Crystal & Symmetry & System & Method & Remark & Result \\
\hline
MoC & P-6m2 & Zn migration by the vacancy mechanism, on C's site, paired with a vacancy of C, rich limits set by the pure elements or spontaneous vacancies, ignoring other compounds & r²SCAN & this method missed its lab check; diffusion in real samples may be far faster & Ea for diffusion, equilibrium cv, Mo-rich 3.48 eV; Ea for diffusion, equilibrium cv, C-rich 3.91 eV \\
PtAl2 & Fm-3m & Mg migration by the vacancy mechanism, on Al's site, paired with a vacancy of Al, rich limits set by the pure elements or spontaneous vacancies, ignoring other compounds & PBEsol on r²SCAN geometries & the same calculation in r2SCAN missed its lab check; diffusion in real samples may be far faster & Ea for diffusion, equilibrium cv, Pt-rich 2.05 eV; Ea for diffusion, equilibrium cv, Al-rich 3.35 eV \\
Hf & P6₃/mmc & vacancy-assisted Re migration, on Hf's site, paired with a vacancy of Hf & RPBE on r²SCAN geometries & the same calculation in r2SCAN missed its lab check on differences between solutes & Ea for diffusion, equilibrium cv 3.00 eV; Q at fixed vacancy concentration 0.76 eV \\
HfC & Fm-3m & vacancy-assisted Au migration, on Hf's site, paired with a vacancy of Hf, rich limits set by the pure elements or spontaneous vacancies, ignoring other compounds & RPBE on r²SCAN geometries & the same calculation in r2SCAN missed its lab check; an upper bound; a lower path may be missing; diffusion in real samples may be far faster & Ea for diffusion, equilibrium cv, Hf-rich 8.85 eV; Ea for diffusion, equilibrium cv, C-rich 7.73 eV \\
V₂N & P-31m & vacancy-assisted Ir migration, on V's site, paired with a vacancy of V, rich limits set by the pure elements or spontaneous vacancies, ignoring other compounds & optB86b-vdW on r²SCAN geometries & the same calculation in r2SCAN missed its lab check; diffusion in real samples may be far faster & Ea for diffusion, equilibrium cv, V-rich 5.02 eV; Ea for diffusion, equilibrium cv, N-rich 3.37 eV \\
TaC & Fm-3m & vacancy-assisted Cd migration, on C's site, paired with a vacancy of C, rich limits set by the pure elements or spontaneous vacancies, ignoring other compounds & PBEsol on r²SCAN geometries & the same calculation in r2SCAN missed its lab check; diffusion in real samples may be far faster & Ea for diffusion, equilibrium cv, Ta-rich 3.07 eV; Ea for diffusion, equilibrium cv, C-rich 3.50 eV \\
Rh & Fm-3m & vacancy-assisted Sb migration, on Rh's site, paired with a vacancy of Rh & r²SCAN & this method missed its lab check on differences between solutes & Ea for diffusion, equilibrium cv 3.38 eV; Q at fixed vacancy concentration 1.54 eV \\
ZrC & Fm-3m & vacancy-assisted Cd migration, on C's site, paired with a vacancy of C, rich limits set by the pure elements or spontaneous vacancies, ignoring other compounds & RPBE on r²SCAN geometries & the same calculation in r2SCAN missed its lab check; diffusion in real samples may be far faster & Ea for diffusion, equilibrium cv, Zr-rich 3.01 eV; Ea for diffusion, equilibrium cv, C-rich 3.89 eV \\
ZrSi2 & Cmcm & Mn migration by the vacancy mechanism, on Zr's site, paired with a vacancy of Zr, axes c < a < b, rich limits set by the pure elements or spontaneous vacancies, ignoring other compounds & RPBE on r²SCAN geometries & the same calculation in r2SCAN missed its lab check; diffusion in real samples may be far faster & Ea for diffusion, equilibrium cv, Zr-rich 6.64 eV; Ea for diffusion, equilibrium cv, Si-rich 4.98 eV \\
NbSi2 & P6222 & Re migration by the vacancy mechanism, on Nb's site, paired with a vacancy of Nb, rich limits set by the pure elements or spontaneous vacancies, ignoring other compounds & RPBE on r²SCAN geometries & the same calculation in r2SCAN missed its lab check; diffusion in real samples may be far faster & Ea for diffusion, equilibrium cv, Nb-rich 8.25 eV; Ea for diffusion, equilibrium cv, Si-rich 6.67 eV \\
Ta₂N & P-31m & vacancy-assisted Rh migration, on Ta's site, paired with a vacancy of Ta, rich limits set by the pure elements or spontaneous vacancies, ignoring other compounds & RPBE on r²SCAN geometries & the same calculation in r2SCAN missed its lab check; diffusion in real samples may be far faster & Ea for diffusion, equilibrium cv, Ta-rich 4.95 eV; Ea for diffusion, equilibrium cv, N-rich 3.78 eV \\
Ni₂Si & Pnma & vacancy-assisted Sn migration, on Ni's site, paired with a vacancy of Ni, axes b < a < c, rich limits set by the pure elements or spontaneous vacancies, ignoring other compounds & optB86b-vdW on r²SCAN geometries & the same calculation in r2SCAN missed its lab check; an upper bound; diffusion in real samples may be far faster & Ea for diffusion, equilibrium cv, Ni-rich 2.02 eV; Ea for diffusion, equilibrium cv, Si-rich 1.21 eV \\